Within GGA-PBE, monoclinic HfSi2N4 in P2_1/m, No. 11 (in the unit cell of GeSi2N4) is found to have a calculated band gap of 2.39 eV.